Simulation summary

PET-OMAD-S (machine-learned potential) gives tetragonal ZrYAs (P4/nmm) an energy of formation of -1.08 eV per atom.
HISS+SOC gives the (001) face of monoclinic In2CuSb2 (P2_1/c) (11.2 Å film) a density of states within about 0.2 eV of the Fermi level of 0.274 states/eV per atom.
PBEsol+DMFT predicts that a neutral Ga-on-Cr antisite (site 1 of 2) in hexagonal GaAuCr4C2 (P-6m2) (32-atom cell) has a largest lasting moment of a d shell in the paramagnet of 0.864 μB and a largest instantaneous moment of a d shell of 2.139 μB.
WC gives monoclinic RhCoAs2P2 (Pc) (remark: doubtful: it includes the strain energy of another functional's geometry) an energy of formation of -0.55 eV per atom.
GGA-PBEsol gives rhombohedral MoWTaP3 (R3) a density of states within about 0.4 eV of the Fermi level of 0.443 states/eV per atom.
PBEsol+DMFT gives a (110) thin film of CrGdO4 (about 10 Å thick, with S for the outermost O) a largest lasting moment of a d shell in the paramagnet of 1.768 μB and a largest instantaneous moment of a d shell of 2.208 μB.
HSE gives the (0001) face of rhombohedral Pd3RhAs8 (R-3) (3.5 Å film) a density of states within about 0.2 eV of the Fermi level of 0.330 states/eV per atom.
MACE-MPA-0 (machine-learned potential) gives trigonal InZnNi4Hf2 (P-3m1) a shear modulus (Hill average) of 55.78 GPa, a Young's modulus (Hill average) of 148.4 GPa, an elastic constant C11 of 218.9 GPa, an elastic constant C12 of 110.1 GPa, an elastic constant C13 of 102.7 GPa and an elastic constant C33 of 242.1 GPa.
HSE gives the (001) face of cubic AlCr4Te8 (F-43m) (16.6 Å film) a calculated band gap of 0.00 eV.
GGA-PBEsol predicts that the (10-10) face of hexagonal PdScY (P-62m) (18.3 Å film) has a density of states within about 0.2 eV of the Fermi level of 1.269 states/eV per atom.
HISS predicts that a Cu atom occupying a Zn lattice site (8-fold site) in hexagonal Zn4Mg6Ba (P-6m2) (1 in 12) has a density of states within about 0.4 eV of the Fermi level of 0.353 states/eV per atom.
r2SCAN+SOC gives the (110) face of tetragonal WVGeSi3 (P4mm) (9.0 Å film) (remark: doubtful: it includes the strain energy of another functional's geometry) a surface energy of 2.15 J/m².
r²SCAN gives the (010) surface of Ta2Nb7 (C2/m) (9.3 Å film) a work function of 4.66 eV.
GGA-PBEsol predicts that a neutral Zr-on-Ta antisite (site 3 of 5) in monoclinic Ta5Zr3C8 (Cm) (48-atom cell) has a density of states within about 0.4 eV of the Fermi level of 0.270 states/eV per atom.
HSE gives the (10-10) face of hexagonal In5NiY3 (P-62m) (6.4 Å film) (remark: doubtful) a density of states within about 0.2 eV of the Fermi level of 0.659 states/eV per atom.
r²SCAN gives a neutral Xe interstitial in YPd6Sb4 (P-6m2) (33-atom cell) a largest shift of a host atom of 1.524 Å.